DFT results

Compound  Space group  Theory  ρλ product along the least favorable axis [×10⁻¹⁶ Ω m²]  Spin polarisation of the current [%]
Y3Ga3Al  C2/m  DFT (r2SCAN)  44.5  33